PET-OMAD-S (machine-learned potential) predicts that ThCr2Si2-type BaPd2As2 (at a pressure of 3 GPa) has a lowest optical phonon frequency at Γ (imaginary shown as negative) of 17.62 cm⁻¹.

MACE-MPA-0 (machine-learned potential) predicts that orthorhombic YGeSi (space group Cmcm) has a lowest optical phonon frequency at Γ (imaginary shown as negative) of 59.71 cm⁻¹.

SevenNet-0 (machine-learned potential) gives WPt6Zn (space group P4/mmm) a lowest optical phonon frequency at Γ (imaginary shown as negative) of 57.88 cm⁻¹.

PET-MAD-S 1.6 (machine-learned potential) gives hexagonal Ta4AuC2As (space group P-6m2) a lowest optical phonon frequency at Γ (imaginary shown as negative) of 60.31 cm⁻¹.

PBEsol gives orthorhombic MgCdHg2S4 (space group Pmm2) a lowest optical phonon frequency at Γ (imaginary shown as negative) of 26.86 cm⁻¹.

PET-OMat-S (machine-learned potential) gives Hf3MoC2N2 (space group R-3m) a lowest optical phonon frequency at Γ (imaginary shown as negative) of 88.65 cm⁻¹.

PET-OMat-S (machine-learned potential) predicts that cubic V6RuCo (space group Pm-3) has a lowest optical phonon frequency at Γ (imaginary shown as negative) of 164.7 cm⁻¹.

MACE-MPA-0 (machine-learned potential) predicts that trigonal BaNbSb2O8 (space group P-3m1) has a lowest optical phonon frequency at Γ (imaginary shown as negative) of -102.9 cm⁻¹.

MACE-MPA-0 (machine-learned potential) gives NbCo3Al2 (space group P4/mmm) a lowest optical phonon frequency at Γ (imaginary shown as negative) of 115.3 cm⁻¹.

PET-OMAD-S (machine-learned potential) predicts that cubic Rb2AgRhCl6 (space group Fm-3m) has a lowest optical phonon frequency at Γ (imaginary shown as negative) of -31.18 cm⁻¹.

PBEsol predicts that monoclinic GaB3NPAs2 (space group Cm) has a lowest optical phonon frequency at Γ (imaginary shown as negative) of 157.3 cm⁻¹, a strong-absorption onset (α = 10 μm⁻¹) of 2.519 eV, a R at 589 nm of 34.15 %, an index of refraction at 589 nm of 3.797, an extinction coefficient κ (λ = 589 nm) of 0.230 and an index of refraction at 193 nm of 2.179.

r2SCAN gives alpha-UH2O4 a lowest optical phonon frequency at Γ (imaginary shown as negative) of 54.32 cm⁻¹, a direction-averaged optical dielectric constant of 3.828 and a n_avg (long-wavelength limit, mean over directions) of 1.956. When UH2O4 (β, Pbca) is measured, the refractive index is 1.735 (at 589 nm, least principal value).

PBEsol predicts that Ta5VPtSb (space group Pmm2) has a lowest optical phonon frequency at Γ (imaginary shown as negative) of 57.29 cm⁻¹.

rVV10 predicts that thiourea (thiocarbamide) (space group Pnma) (at a pressure of 3 GPa) has a lowest optical phonon frequency at Γ (imaginary shown as negative) of 33.37 cm⁻¹.

MACE-MPA-0+D3(BJ) (machine-learned potential) gives rhombohedral Ir4Sb4TeS3 (space group R3) a lowest optical phonon frequency at Γ (imaginary shown as negative) of 90.60 cm⁻¹.

PBEsol gives monoclinic Nb2V2Si3 (space group C2/m) a lowest optical phonon frequency at Γ (imaginary shown as negative) of 119.4 cm⁻¹.

PET-OMat-S (machine-learned potential) predicts that tetragonal VIr4Co3 (space group I4/mmm) has a lowest optical phonon frequency at Γ (imaginary shown as negative) of 94.53 cm⁻¹.

MACE-MPA-0 (machine-learned potential) predicts that cubic Ba4Ni (space group Pm-3m) has a lowest optical phonon frequency at Γ (imaginary shown as negative) of 33.20 cm⁻¹.

MACE-MPA-0 (machine-learned potential) predicts that monoclinic Lu2AlNbO7 (space group Cm) has a lowest optical phonon frequency at Γ (imaginary shown as negative) of 87.48 cm⁻¹.

MACE-MPA-0+D3(BJ) (machine-learned potential) gives Al7P5As2 (space group I-4m2) a lowest optical phonon frequency at Γ (imaginary shown as negative) of 70.55 cm⁻¹.

PBEsol gives cubic VAu3 (space group Pm-3m) a lowest optical phonon frequency at Γ (imaginary shown as negative) of 81.71 cm⁻¹.

PBEsol gives InAlPSb (space group P21/m) a lowest optical phonon frequency at Γ (imaginary shown as negative) of 23.53 cm⁻¹.

PBEsol predicts that tetragonal Ru4CuGa5 (space group P4/mmm) has a lowest optical phonon frequency at Γ (imaginary shown as negative) of 64.64 cm⁻¹.

HSE06 predicts that trigonal Gd2Pd6In (space group P-3m1) has a lowest optical phonon frequency at Γ (imaginary shown as negative) of 61.37 cm⁻¹.